DFT results

PBEsol run on cubic NiAg in Pm-3m, #221, (110) surface plane, 4.2-Å-thick slab finished: γ_surf = 1.41 J/m^2
RPBE run on monoclinic Co2Cu in C2/m, #12, (001) surface plane, 11.3-Å-thick slab (remark: doubtful: it includes the strain energy of another functional's geometry) finished: γ_surf = 1.56 J/m^2